First-principles data

Ba2AuInO4 (space group P4/mmm)
functional: DFT (r2SCAN)
average volume per atom: 19 A^3/atom

MgPd2Ga (space group P4/mmm)
functional: SevenNet-l3i5 (machine-learned potential)
average volume per atom: 15 A^3/atom

GaAl2PSb2 (space group P3m1)
functional: DFT (PBEsol)
remark: without LO-TO splitting
top zone-centre optical mode: 418 1/cm

LaAg2Zn (space group R-3m)
functional: MACE-MPA-0 (machine-learned potential)
C44: 26.31 GPa
ν_VRH: 0.343
longitudinal wave speed cL in a polycrystal: 3.562 km/s
polycrystalline shear wave velocity: 1.740 km/s
θD from the mean sound velocity: 204.5 K

AuNbF6 (space group Fm-3m)
functional: SCAN+rVV10
electron band mass: 0.82 m₀

LuInO2F2 (space group Pc)
functional: r²SCAN+D4
total (electronic + ionic) dielectric constant: 11

LuZn2SbSO5 (space group P1)
functional: hybrid DFT (HSE06)
computed smallest valence-to-conduction band gap at the same k-point: 2.755 eV

Mo2CuAl (space group P4/mmm), constrained to the Ti2CuAl lattice
functional: DFT (PBEsol)
electronic DOS in a window of about ±0.2 eV centered on the Fermi energy: 0.534 states/eV per atom
⟨vF⟩: 4.970 10⁵ m/s
intraband plasma frequency ωp (isotropic average): 5.686 eV
bare in-plane plasma frequency ωp,ab: 6.300 eV
unscreened plasma frequency along c: 4.199 eV
product of resistivity and electron mean free path, averaged over directions: 9.604 10⁻¹⁶ Ω m²

MgGeSe3 (space group R-3)
functional: rMS-RPBEl
average volume per atom: 23 A^3/atom

La2NiSn (space group R3m)
functional: PBEsol+SOC
computed band gap: 0.0 eV

CuNi3In4 (space group Im-3m)
functional: DFT (PBEsol)
lowest zone-center optical phonon frequency (negative if imaginary): 21.69 1/cm

AuInSb (space group R-3m)
functional: hybrid DFT (HSE06)
electronic DOS in a window of about ±0.2 eV centered on the Fermi energy: 0.341 states/eV per atom

CaZrPbO5 (space group P-1), +1.2% strain applied along the [100] axis
functional: r²SCAN+rVV10
average volume per atom: 14 A^3/atom

iron monoboride (space group Pnma), constrained to the VB lattice
functional: DFT (PBEsol)
remark: without LO-TO splitting
top zone-centre optical mode: 732 1/cm

Na2H2SSe (space group Pm)
functional: hybrid DFT (HSE06)
computed smallest valence-to-conduction band gap at the same k-point: 3.974 eV

Co2FeAl (space group Fm-3m), -0.75% uniaxial strain along [111]
functional: PBEsol+DMFT
largest screened d-shell local moment in the paramagnetic phase: 2.559 μB
largest instantaneous d-electron local moment: 2.773 μB

ordered SnS1.5Te0.25Se0.25 (space group P3m1)
functional: DFT (LDA)
electron band mass: 0.39 m₀

MgBePH (space group P3m1)
functional: HSEsol
lowest zone-center optical phonon frequency (negative if imaginary): 172.9 1/cm

Ca2AuCuP2 (space group P-6m2), +1% biaxial strain parallel to (10-10), zero out-of-plane strain
functional: hybrid DFT (HSE06)
lowest zone-center optical phonon frequency (negative if imaginary): 73.69 1/cm

MgTiIrGa (space group F-43m)
functional: hybrid DFT (HSE06)
computed band gap: 1.7 eV

HfNbW2N4 (space group P3m1)
functional: vdW-DF3-opt1
computed band gap: 0.0 eV

AlB2N3 (space group Cm), pressure: 4 GPa
functional: r²SCAN+rVV10
computed smallest valence-to-conduction band gap at the same k-point: 3.863 eV

K2ZnGeCl6 (space group R3)
functional: MS-B86bl
average volume per atom: 38 A^3/atom

AgTi4 (space group I4/mmm)
functional: vdW-DF-cx
average volume per atom: 17 A^3/atom